Calculated properties

ωB97M-V//ωB97X-D3(BJ) run on the gas-phase dissociation W(CO)4(NCMe) → W(CO)4 + MeCN, NCMe: acetonitrile (remark: not checked against measurements) finished: dissociation energy at 0 K = 1.66 eV
r²SCAN-D4//ωB97X-D3(BJ) run on MgH(NiPr2) → Mg(NiPr2) + H (gas phase) (remark: not checked against measurements) finished: dissociation energy at 0 K = 2.88 eV
ωB97M-V//ωB97X-D3(BJ) run on gas-phase dissociation Cu(acac)(thf) → Cu(acac) + THF, acac: acetylacetonato, thf: tetrahydrofuran (remark: not checked against measurements) finished: dissociation energy at 0 K = 0.87 eV
r²SCAN-D4//ωB97X-D3(BJ) run on gas-phase dissociation YCl2(NMe2) → YCl(NMe2) + Cl (remark: not checked against measurements) finished: dissociation energy at 0 K = 5.40 eV
PBE0-D3(BJ)//ωB97X-D3(BJ) run on the gas-phase dissociation Ti(OMe)4(OMe2) → Ti(OMe)3(OMe2) + OCH3 (remark: not checked against measurements) finished: dissociation energy at 0 K = 3.73 eV